Calculated properties

We ran r2SCAN ΔSCF on r2SCAN+rVV10 geometries on an O atom (bonded to C and Si, and to Hf of the surface) of intact adsorbed SiMe3(OEt) on a-HfO2 with OH coverage of 6.7 nm⁻² (surface coverage 0.84 nm⁻²) (remark: its lab check passed, but had no case like this; one small patch, and a learned potential made the glass) and found that its BE(O 1s) relative to E_vac of the surface prior to adsorption (single-line experimental calibration) is 537.10 eV, its ΔBE(O 1s) vs. the substrate peak is 2.76 eV, its ΔBE_initial(O 1s) vs. substrate peak is 1.75 eV and its final-state component of the O 1s CLS (referenced to the substrate line) is 1.01 eV.

We ran r2SCAN+rVV10 on the reaction In(CH3)3(g) → In(CH3)2* + CH3* (dissociative adsorption) at two bonded surface atoms (bare Si and bare Si) on H-covered Si(110) surface, apart from the reacting sites (1.25 nm² supercell) (remark: this method missed its lab check on barriers; no saddle was found; the barrier from the intact adsorbed state is unknown) and found that its E_act, measured from the start of the reaction coordinate is 0.00 eV.

When the gas-phase abstraction reaction of MoOCl3 with SiH3 to give MoOCl2 and SiH3Cl is calculated with collision theory for hard spheres 5 Å across (remark: not checked against measurements; no saddle was found, and the real rate may be far lower), the base-10 logarithm of an upper limit to the limiting high-pressure rate constant k_∞ in cm³ molecule⁻¹ s⁻¹ at 100 °C is -9.4, the base-10 logarithm of an upper limit to the limiting high-pressure rate constant k_∞ in cm³ molecule⁻¹ s⁻¹ at 200 °C is -9.3, the base-10 logarithm of an upper limit to the limiting high-pressure rate constant k_∞ in cm³ molecule⁻¹ s⁻¹ at 300 °C is -9.3 and the base-10 logarithm of an upper limit to the limiting high-pressure rate constant k_∞ in cm³ molecule⁻¹ s⁻¹ at 400 °C is -9.2.

We ran HSE06 (relaxed in HSE06) on a-In-Ga-Zn-O (In:Ga:Zn = 1:3:2) containing an H_i defect (remark: a learned potential made the glass; the activation energy is too high, to judge by measurements) and found that its standard deviation over samples of the long-range migration barrier from the deepest site, charge +1 is 0.22 eV.

We ran rev-vdW-DF2 on imidazole adsorbed on Ru(0001), with a full layer of H in fcc hollows (coverage 0.99 per nm², intact) (remark: not checked against measurements) and found that its E_slab+ads − E_slab − E_ads,free is -0.43 eV.

We ran r2SCAN+rVV10//rev-vdW-DF2 on Al(CH3)/γ-TiAl(110) (Al-terminated) (supercell area of 1.37 nm²) (remark: not checked against measurements; the slab's lower magnetic state isn't used) and found that its adlayer formation energy per adsorbate at 0.7/nm², with bulk Al, gaseous CH4 and gaseous H2 as reference states is -0.33 eV, its adlayer formation energy per adsorbate at 4.4/nm², with bulk Al, gaseous CH4 and gaseous H2 as reference states is -0.28 eV, its adlayer formation energy per adsorbate at 5.8/nm², with bulk Al, gaseous CH4 and gaseous H2 as reference states is -0.10 eV, its adlayer formation energy per adsorbate at 7.3/nm², with bulk Al, gaseous CH4 and gaseous H2 as reference states is -0.01 eV, its adlayer formation energy per adsorbate at 8.8/nm², with bulk Al, gaseous CH4 and gaseous H2 as reference states is 0.10 eV and its adlayer formation energy per adsorbate at 9.5/nm², with bulk Al, gaseous CH4 and gaseous H2 as reference states is 0.21 eV.

When the reaction RuO4 → RuO4* (between the inhibitors) at a full inhibitor layer of benzenethiol (bound by PhSH → C6H5S* + ½ H2; 5.4 per nm²), less one molecule per cell, on clean Cu(111) (surface cell area 1.48 nm², p = 10 Pa) is calculated with transition-state theory on optB88-vdW//r2SCAN+rVV10 (remark: not checked against measurements; from a constrained structure, not a true saddle; the adsorbed precursor is ionized, so this holds only at about one per cell; the inhibitors move aside, over an unknown barrier; the top may be a constrained point on the way into the layer; with estimated vibrations), the log10 of the site-normalised net rate (s⁻¹) at 150 °C, parallel reactions not considered is -1.3, the log10 of the site-normalised net rate (s⁻¹) at 250 °C, parallel reactions not considered is -0.9 and the log10 of the site-normalised net rate (s⁻¹) at 350 °C, parallel reactions not considered is -0.7.

When one Cl atom filling a single Ni vacancy 3.8 Å beneath the Si-terminated (111) facet of NiSi2 (structural relaxation displaces chlorine from the site) is calculated with r2SCAN+rVV10 on rescaled rev-vdW-DF2 geometries (remark: the same calculation in rev-vdW-DF2 missed its lab check on pure metals), the ΔE_sub for μ(Cl) = E(HCl gas) − ½ E(H2 gas) and μ(Ni) = E(FM solid Ni) is 6.12 eV.

We ran HISS on a +2 charged peroxide defect (self-trapped holes) in amorphous InGaZnO4 with a low density of 5.53 g cm⁻³ (located within a few Å of an O atom contributing to the VBM, whose bonds were originally 1.83 Å to Ga and 1.90 and 1.91 Å to Zn, ε_F at the CBM, relative to the defect-free host) (remark: a learned potential made the glass; not checked against measurements, and a related check on crystals missed; one site in one model) and found that its energy of formation for charge state +2 is 4.97 eV.

When the twin lamella three spacings thick on (111) in Ir (space group Fm-3m) (both faces together) is calculated with RPBE on r2SCAN geometries (remark: not checked against measurements), the fault energy per unit area is 324 mJ/m².

We ran r2SCAN on an In atom (bonded to 6 O; to 4 O without the defect; 2.76 Å from the defect) at interstitial H (charge +1; as a hydroxyl; nearest metals Zn at 2.4 Å, Zn at 2.5 Å, Zn at 2.6 Å, In at 2.8 Å and In at 3.6 Å) in non-crystalline In–Ga–Zn oxide with [In]:[Ga]:[Zn] = 4:2:3 (remark: such values missed their lab check, which had only other elements; a learned potential made the glass; includes a lasting rearrangement of the glass) and found that its C_Q(¹¹⁵In) is -205 MHz and its electric-field-gradient (EFG) asymmetry η is 0.76.

When the gas-phase reaction MoCl2(OiPr)3 → MoCl(OiPr)3 + Cl is calculated with PBE0-D3(BJ), the reactant Mo-Cl distance to the leaving group is 2.404 Å, the total Wiberg-Mayer bond order to the leaving ligand is 0.61, the relaxed stretching force constant of the bond being broken is 137 N/m, the QTAIM charge of the leaving ligand in the reactant is -0.61 e and the electronic dissociation energy to unrelaxed fragments is 409 kJ mol⁻¹.

We ran transition-state theory on r2SCAN+rVV10 on the reaction O-[C4H12NSi]* + MoO2Br2 → O-MoOBr2(O[C4H12NSi])* at a full inhibitor layer of bis(dimethylamino)dimethylsilane (bound by SiMe2(NMe2)2 + H* → SiC4H12N* + C2H7N; 2.1 per nm²), less one molecule per cell, on amorphous SiO2 with 4.1 OH per nm² (1.45 nm² cell, gas at 10 Pa) (remark: not checked against measurements; an unconfirmed saddle; one patch of a glass that a learned potential made; the product can fall back, so it assumes a further step that takes 1 s; the reference layer relaxed to a lower form; the slab has a lower form; with estimated vibrations) and found that its log10 of the site-normalised net rate (s⁻¹) at 250 °C, parallel reactions not considered is -9.5, its log10 of the site-normalised net rate (s⁻¹) at 400 °C, parallel reactions not considered is -9.4 and its log10 of the site-normalised net rate (s⁻¹) at 550 °C, parallel reactions not considered is -10.2.

We ran HSE06 on the Ru interstitial (Ru_i) in gallium nitride (total magnetic moment 0 μB for q = +2 and 1 μB for q = +1) (remark: one charge is never the lowest (negative U); such energies were too low in their lab check) and found that its vertical electron photoionization energy of the defect in charge state +1 is 1.55 eV and its vertical emission energy for radiative hole capture at charge state +1 is 1.66 eV.

We ran r2SCAN + T-matrix and Boltzmann transport on La at the Si position (La_Si) in beta-silicon nitride (charge state -1, off-site La (interstitial–vacancy-like), free-carrier scattering neglected, defect concentration 1×10²⁰ cm⁻³) (remark: this method missed its lab check on dopants that give free carriers; the defect's scattering is probably a little low; this method makes the pure crystal's conductivity far too high) and found that its mean phonon scattering rate at 2 THz due solely to defect-induced IFC changes is 2.3 ns⁻¹, its mean phonon scattering rate at 3 THz due solely to defect-induced IFC changes is 30 ns⁻¹, its mean phonon scattering rate at 4 THz due solely to defect-induced IFC changes is 79 ns⁻¹, its mean phonon scattering rate at 6 THz due solely to defect-induced IFC changes is 190 ns⁻¹, its mean phonon scattering rate at 8 THz due solely to defect-induced IFC changes is 220 ns⁻¹ and its mean phonon scattering rate at 12 THz due solely to defect-induced IFC changes is 200 ns⁻¹.

When the N interstitial (N_i) in aluminum antimonide is calculated with DD-RSH-CAM (remark: a lower state may be missing; this method missed its lab check), the lowest charge state that is stable is -3 e.